DFT results

HfO2 in Pca21, Ti on Hf's site next to interstitial H, charge +2, spin 1/2, about C1 symmetry, nucleus: O with 1 Ti at 2.07 Å, 2 Hf at 2.16 to 2.31 Å and 1 O at 2.23 Å, with the most spin
functional: DFT-HSE06
remark: the electron may be partly the host's own
p-projected spin magnetization within the atom's PAW sphere: 0.448 electrons

wurtzite gallium(III) nitride in P6₃mc, complex of Ga-site Cd and N-site F (CdGa–FN), charge 0, spin 1/2, about C1 symmetry, nucleus: N with 4 Ga at 1.93 to 1.95 Å, 1.94 Å from the atom with the most spin, the lower in isotropic coupling's size of 2 such
functional: DFT-HSE06
remark: this charge is never the stable one
p-projected spin magnetization within the atom's PAW sphere: 0.039 electrons

α-aluminum oxide, Al-site Na (NaAl), charge -1, spin 1/2, about C1 symmetry, nucleus: O with 4 Al at 1.87 to 2.04 Å, 2.18 Å from the atom with the most spin
functional: DFT-HSE06
p-projected spin magnetization within the atom's PAW sphere: 0.240 electrons